DFT results

Task: estimate the PBEsol result for fluorine atoms randomly occupying silicon lattice sites in orthorhombic ZrSi2 (Cmcm, No. 63) (9% of Si sites, equivalent to 5.9 per 100 total lattice sites) (remark: many defects may have changed form on relaxing).
Answer: typical F–F nearest-neighbor distance 3.64 Å, typical nearest-neighbor distance from F to Zr 2.23 Å, typical nearest-neighbor distance from F to Si 2.76 Å, typical Zr–Zr nearest-neighbor distance 3.53 Å, typical nearest-neighbor distance from Zr to Si 2.68 Å and typical Si–Si nearest-neighbor distance 2.44 Å

Q: What does r²SCAN give for an O atom (bonded to 4 In; 3.37 Å from the defect) at an O vacancy holding two H (charge +2; as one H on metal and a hydroxyl; the missing O was bonded to 2 In and 2 Ga; nearest metals Ga at 1.9 Å, In at 2.2 Å, In at 2.3 Å, Ga at 3.3 Å and Ga at 3.5 Å) in amorphous In-Ga oxide (In:Ga = 2:1) (remark: not checked against measurements; a learned potential made the glass; without the cell's charged background, about 0.2 eV higher per unit of positive charge; with the core hole its sign may differ)?
A: The O 1s binding energy shift in the initial-state approximation, relative to the O mean in the pristine film is -0.02 eV and the defect-induced initial-state shift in the O 1s binding energy of the same atom is -0.12 eV.

Task: estimate the r²SCAN result for germanium at the coincidence interface of copper (111) with silicon-terminated 3C-SiC(111) (substituting at the most open Cu lattice site, areal density one solute per 0.72 nm², 13:9 cell matching, rotation angle 13.9°, SiC in-plane strains of -1.4% and -1.4%) (remark: not checked against measurements; an idealized interface, with no sites tried inside the SiC).
Answer: E_seg relative to a substitutional site in bulk Cu (negative if bound) 0.15 eV

Task: estimate the r²SCAN+rVV10 result for a short-circuited IrAl/PbZr0.5Ti0.5O3/IrAl (001) heterostructure with Ir-terminated IrAl and with PbZr0.5Ti0.5O3 in the tetragonal P4mm phase (17 cation planes thick, ending in (Zr,Ti)O2, ordered alloy, CsCl-type IrAl strained to fit the film, abrupt single-domain model, at the interface that the polarization points toward) (remark: not checked against measurements; the electrode is strained by up to 5.7%).
Answer: number of contacts per unit area between film Ti and electrode Al atoms 3.1 per nm², minimum Ti(film)–Al(electrode) interatomic distance d_min 3.37 Å and mean separation of film Ti and electrode Al atoms in contact across the interface 3.37 Å

Q: What does LDA give for a periodic anatase TiO2/GeO2 (001) heterostructure (alternating 2 and 1 cation planes, zero stress) (remark: not checked against measurements)?
A: The energy relative to 0.667 anatase TiO2 + 0.333 rutile GeO2 is 124.6 meV per formula unit.

Q: What does DD-PBE0 on HSE06 geometries give for Co on Ga's site in wurtzite GaN (P63mc) (charge +1, spin 5/2, about C3v symmetry, nucleus: Ga with 4 N at 1.94 to 1.99 Å, 3.2 Å from the atom with the most spin, mean of 3 alike) (remark: the isotropic part lacks core polarization)?
A: The isotropic hyperfine parameter a(⁶⁹Ga) is -1.29 MHz and the Ga-69 dipolar hyperfine constant A_dip (A∥ = A_iso + 2A_dip) is 1.61 MHz.

Task: estimate the r²SCAN+rVV10 result for the reaction Ga-O + HBr → Ga-Br + H-O of one molecule with one Ga-O bond in amorphous InGaZnO4 (at one 1.91 Å bond picked for a low product, with the attacked Ga bonded to 5 O, and the leaving O to 3 Ga at angles of 125° and 131° to the bond, in the product) (remark: a learned potential made the glass; other bonds change too; the molecule falls apart with no barrier).
Answer: leaving-group distance d(Ga–O_lg) at the attacked Ga 3.27 Å, distance between the attacked Ga and the Br of the molecule 2.75 Å, d(Br_molecule–H_transferred) 3.37 Å and O(leaving)–H(transferred) distance 0.99 Å

Task: estimate the harmonic transition-state theory on RPBE//rev-vdW-DF2 result for HCOOH(a) → HCO(a) + OH(a) on oxygen-precovered ruthenium (0001) at 9.8 O nm⁻² (simulation cell of 1.02 nm² in the surface plane) (remark: the barrier may be too high, as the path starts above the reactants' lowest state; the layer rearranges into a higher form than its reference, and a lower one may exist).
Answer: 200 °C forward rate constant, log10(k/s⁻¹) -0.3, 300 °C forward rate constant, log10(k/s⁻¹) 1.9, 400 °C forward rate constant, log10(k/s⁻¹) 3.4 and 300 °C reverse rate constant per site at unit coverages, log10(k/s⁻¹) 11.2

Q: What does DD-PBE0 give for a-Sn-Zn-O (Sn:Zn = 1:2) containing an H_i defect (154-atom supercell, sample 5, EF at the CBM, referenced to ½H2) (remark: a learned potential made the glass; the activation energy is too high, to judge by measurements on In-Ga-Zn oxides)?
A: The E_f + Em (lowest formation energy, long-range migration barrier), q = +1 is 0.56 eV.

Task: estimate the HSE06 on r²SCAN geometries result for an O atom (bonded to 4 In; 3.04 Å from the defect) at an O vacancy holding one H (charge +1; as H on metal; the missing O was bonded to 2 In and 1 Ga; nearest metals Ga at 2.0 Å, In at 2.3 Å, In at 2.7 Å, Zn at 3.7 Å and Ga at 3.8 Å) in amorphous In-Ga-Zn oxide (In:Ga:Zn = 10:1:1) (remark: such values missed their lab check; a learned potential made the glass).
Answer: ¹⁷O quadrupolar coupling constant C_Q -3.79 MHz

Q: What does HSE06 give for La,H-codoped t-Hf0.5Zr0.5O2 (P42/nmc) with 6.25% La on the cation sublattice and 3.12% H on the anion sublattice (unstressed, disorder represented by a single Hf15Zr15La2O62H2 quasirandom cell) (remark: not checked against measurements; the tetragonal cell is distorted, and is tetragonal only on average)?
A: The smallest of the three pseudocubic lattice parameters is 5.107 Å, the pseudocubic lattice parameter bpc, with apc ≤ bpc ≤ cpc is 5.120 Å and the longest pseudocubic lattice parameter is 5.224 Å.

Q: What does PBEsol give for the band of the antisymmetric Hf-N stretch of N bonded to two C and Hf (mixed with the rock of CH3 bonded to N; symmetric N-C stretch of CH3 bonded to N; 2 modes per cell) at the reacting site after the step Si-H* + Hf(NMe2)4 → Si-Hf(NMe2)3* + HNMe2 on Si0.5Ge0.5(100)-(2×1), with one H on each dimer atom (1.2 nm² cell) (remark: one random arrangement of the alloy; the product may have lower forms)?
A: The mean bond distance of the stretching bonds is 2.005 Å.

Task: estimate the PBEsol on HSE06 geometries result for a pair made of a vanadium substitutional on Si and the C vacancy in 4H-SiC (4H polytype, C(h) and Si(k) sites, q = +2, S = 1/2, symmetry ~Cs).
Answer: net unpaired spin on all carbon atoms combined 0.04 electrons, net unpaired spin on all silicon atoms combined 0.12 electrons and net unpaired spin on all vanadium atoms combined 0.84 electrons

Q: What does ωB97M-V/SMD//B3LYP-D4 with 12 explicit outer waters give for aqueous-phase [Co(C2H7O7P2)(H2O)4]2+ (octahedral, singlet, ligand bound by 2 phosphoryl O, protonated at alcohol O and phosphoryl O ×3; ligand, in any protonation state: 1-hydroxyethane-1,1-diphosphonate) (remark: a species may have a lower form)?
A: The total IAO charge on the outer water molecules is 0.92 e.

Task: estimate the r²SCAN molecular dynamics result for one impact of a neutral 25 eV Ar atom on Si(100)-(2×1), with one OH and one H on each dimer, and every OH on the same side of the row, after 3.4 exchanges per nm² of OH for Cl (incident along the normal, on a line that passes 1.39 Å from Cl 1.9 Å above the top and 1.74 Å from Si 0.1 Å below the top, slab at 0 K, depths below the host's highest atom, negative above it) (remark: one trajectory, not a mean).
Answer: depth of the incident particle at 40.7 fs -1.62 Å, depth of the incident particle at 89.3 fs 0.94 Å, depth of the incident particle at 242.2 fs 0.92 Å, depth of the incident particle at 384.9 fs -0.89 Å and depth of the incident particle at 521.5 fs -3.81 Å

Task: estimate the r²SCAN result for the Ti–H complex (Ti_{Si}–H_{i}) in beta-Si3N4 (M_tot = 1 μ_B at q = -2, M_tot = 0 μ_B at q = -3, metastable state at q = -2) (remark: the pair isn't bound at some charges; this method missed its lab check).
Answer: (2−/3−) level relative to the valence band maximum 4.60 eV and (2−/3−) level's depth below the conduction band minimum 0.39 eV

Task: estimate the harmonic transition-state theory on RPBE//rev-vdW-DF2 result for the reaction cyclo[CH2CH2CH2CH2CH]* → cyclo[CH2CH2CH2CHCH]* + H* on Mo/N-terminated β-Mo2N(001).
Answer: 200 °C forward rate constant, log10(k/s⁻¹) 6.9, 300 °C forward rate constant, log10(k/s⁻¹) 7.9, 400 °C forward rate constant, log10(k/s⁻¹) 8.6 and 300 °C reverse rate constant per site at unit coverages, log10(k/s⁻¹) 5.9

Q: What does r²SCAN+rVV10 give for a surface F atom (bonded to Zn, and to Ti of the adsorbate; level with the adsorbate-free surface's top heavy atom) beside reacted TiCl4 (split into Cl3Ti (on F, O and Zn) and Cl (on Zn)) on fluorinated wurtzite ZnO(10-10) with 11.9 F per nm² (0.75 nm⁻² coverage) (remark: the surface is metastable, as it has a lower form; other products may be lower)?
A: The bond length d(F-Zn) is 2.03 Å and the length of the F-Ti bond to the adsorbed species is 1.86 Å.

Q: What does r²SCAN give for Ge migration in bulk fcc Rh (remark: this method missed its lab check)?
A: The relative energy of substitutional Ge, referenced to the most stable Ge state there is 0.00 eV and the energy of the Ge_Rh–v_Rh pair above the most favourable Ge configuration there is 1.60 eV.

Q: What does TASK give for an Sb-for-Ge substitution at the (Ge2O)≡Ge• dangling-bond site near HfO2 on Ge(001) (0.3 Å inside the Ge from interface 2, where its bottom (001) surface meets HfO2) (remark: one site in one model; one charge is only metastable; includes a wider rearrangement of the stack; the same calculation in HSE06 missed its lab check)?
A: The energy of the -1/-2 charge transition level above the valence-band maximum of germanium is 1.06 eV.

Task: estimate the B3LYP-D4/C-PCM with no outer waters result for [PtI(H2O)3]+ in water (square planar, S = 0).
Answer: highest ν_harm 3778 cm^-1

Q: What does DD-r²SCAN give for the Sn–vacancy complex (SnIn–VGa) in CuAu-I ordered In0.5Ga0.5As (P-4m2, No. 115) (ordered phase of the alloy, minimum-energy defect configuration at each q) (remark: not checked against measurements)?
A: The relaxation volume (charge state -1, electron reservoir at the VBM) is -12.4 Å3, the Ω_rel for q = -1 with EF at the conduction-band minimum is -28.3 Å3, the ∂E^f/∂ε_biax, (001) plane, tensile ε > 0, q = -1, EF = VBM is 44 meV/%, the minimum strain derivative of the defect formation energy over orientations, uniaxial tension along [100] of the tetragonal cell, charge state -1, Fermi level at the VBM is 14 meV/% and the max. dE_f/dε over orientations (uniaxial stress ∥ [100], tetragonal cell, tensile ε > 0, q = -1, EF = E_VBM) is 29 meV/%.

Task: estimate the harmonic transition-state theory on r²SCAN+rVV10//rev-vdW-DF2 result for the reaction Ni(CH2CHCH2)(Cp)* → Ni(CH2CHCH)(Cp)* + H* on Si-terminated NiSi2(111) precovered with 5.2 H per nm² (simulation cell of 1.15 nm² in the surface plane) (remark: the same calculation in rev-vdW-DF2 missed its lab check on clean surfaces' barriers; may be too fast, as any rise to the separated fragments isn't counted).
Answer: 200 °C forward rate constant, log10(k/s⁻¹) 1.9, 300 °C forward rate constant, log10(k/s⁻¹) 3.9, 400 °C forward rate constant, log10(k/s⁻¹) 5.3 and decadic logarithm of the reactive sticking coefficient at 300 °C in the absence of blocking by the layer -0.1

Task: estimate the r²SCAN result for an O atom (bonded to 1 In, 2 Ga and 1 Zn; to 2 In and 2 Zn without the defect; 2.87 Å from the defect) at interstitial H (charge -1; as H on metal; nearest metals Zn at 1.7 Å, Zn at 2.0 Å, In at 2.4 Å, In at 2.8 Å and Ga at 3.6 Å) in In-Ga-Zn oxide (amorphous, 2:3:1 metal atomic ratio) (remark: not checked against measurements; a learned potential made the glass; usually not the lowest form at this charge; includes a lasting rearrangement of the glass; without the cell's charged background, about 0.2 eV higher per unit of positive charge; with the core hole its sign may differ).
Answer: O 1s binding energy shift in the initial-state approximation, relative to the O mean in the pristine film 0.06 eV and defect-induced initial-state shift in the O 1s binding energy of the same atom 0.47 eV

Q: What does r²SCAN give for an O atom (bonded to 1 Ga and 3 Zn; to 1 Ga and 2 Zn without the defect; 3.03 Å from the defect) at an O vacancy with one H 3.9 Å away (charge -1; as H on metal; the missing O was bonded to 3 Ga; the metals nearest to the vacant site are Ga at 1.3 Å, Ga at 1.5 Å, Zn at 1.8 Å, Zn at 3.2 Å and Zn at 3.3 Å) in amorphous Ga-Zn-O with Ga:Zn = 1:1 (remark: not checked against measurements; a learned potential made the glass; metals trap two of the electrons; without the cell's charged background, about 0.2 eV higher per unit of positive charge; with the core hole its sign may differ)?
A: The O 1s binding energy shift in the initial-state approximation, relative to the O mean in the pristine film is -0.29 eV and the defect-induced initial-state shift in the O 1s binding energy of the same atom is -0.05 eV.

Q: What does DD-PBE0 on HSE06 geometries give for the Cl–F complex (ClO–FO) in monoclinic ZrO2 (P2_1/c, No. 14) (charge +1, spin 1/2, on the O site with 3 Zr at a mean 2.09 Å and the O site with 3 Zr at a mean 2.09 Å, about C1 symmetry, nucleus: O with 4 Zr at 2.11 to 2.29 Å, 2.11 Å from the atom with the most spin)?
A: The isotropic ¹⁷O hyperfine constant A_iso is 1.35 MHz, the anisotropic ¹⁷O hyperfine coupling constant b (A∥ = a + 2b) is -7.72 MHz, the quadrupolar coupling constant χ of oxygen-17 is -0.55 MHz and the Voronoi spin population of the atom is 0.077 electrons.

Task: estimate the rev-vdW-DF2 result for Ni(CH2CHCH2)(CH2CCH2) adsorbed on Ni-terminated δ-Ni2Si(100) (axes b < a < c) precovered with 8.6 SiCl per nm² (1.05 nm² cell) (remark: this method missed its lab check on clean surfaces; the surface itself rearranges; the layer rearranges into a lower form than its reference; an adsorbed state may be short-lived).
Answer: formation energy (reference species: Ni(s), CH4(g), H2(g)) 8.32 eV

Q: What does r²SCAN give for an O atom (bonded to 2 Ga and 1 Zn; 3.32 Å from the defect) at two interstitial H from a split H2 (charge 0; as one H on metal and a hydroxyl; the metals nearest to either H are Zn at 1.7 Å, Zn at 1.8 Å, Ga at 2.3 Å, Zn at 2.5 Å and In at 2.7 Å) in In-Ga-Zn oxide (amorphous, 1:3:6 metal atomic ratio) (remark: such values missed their lab check; a learned potential made the glass)?
A: The ¹⁷O quadrupolar coupling constant C_Q is 5.43 MHz and the asymmetry parameter η of the electric field gradient tensor is 0.66.

Task: estimate the r²SCAN + one-dimensional multiphonon theory with HSE06 coupling result for C on N's site next to a vacancy of Al in wurtzite AlN (P63mc) (net spin 0 μB at charge +2 and 1 μB at charge +1) (remark: it has rearranged away from the named sites; the same atoms are lower as another defect; one charge is never the lowest (negative U); an unsure charge correction; such values missed their lab check badly, and real capture can be far faster).
Answer: hole capture cross-section σp at 300 K via direct multiphonon emission, defect charge q = +1 before capture 7.7e-21 cm²

Q: What does RPBE give for a regular Al-O bond near the interface of Al2SiO5 on GaN(0001) (1.4 Å into the amorphous Al2SiO5 from interface 1, the Ga face, (0001), of GaN against Al2SiO5, total charge 0, reaction: among the atoms of Al-O + HF, a step that breaks O-H, O-Al, O-Al, Al-F, Al-O and Al-F and forms O-H, Al-O, Al-F and Al-O) (remark: one path at one site in one model; a more direct path may be much lower; an end point may not be fully relaxed; more than one step, with one saddle converged; the path dips below its end; not checked against measurements)?
A: The reverse barrier is 0.61 eV.

Task: estimate the r²SCAN result for a Ga atom (bonded to 5 O; 2.62 Å from the defect) at interstitial H (charge +1; as a hydroxyl; nearest metals Ga at 2.5 Å, In at 2.6 Å, Ga at 2.6 Å, Ga at 2.7 Å and In at 2.8 Å) in amorphous In-Ga-O with In:Ga = 1:5 (remark: such values missed their lab check; a learned potential made the glass; the sign means little, as η is near 1).
Answer: C_Q(⁷¹Ga) 16.5 MHz and asymmetry parameter η of the electric field gradient tensor 0.94

Q: What does r²SCAN+rVV10 on rescaled rev-vdW-DF2 geometries give for a layer of atomic N on the ferromagnetic Co(0001) surface (4.2 N atoms per nm²) (remark: the same calculation in rev-vdW-DF2 missed its lab check on pure metals)?
A: The E_ads per N atom vs. gas-phase NH3 − (3/2) H2, negative when exothermic is 0.87 eV.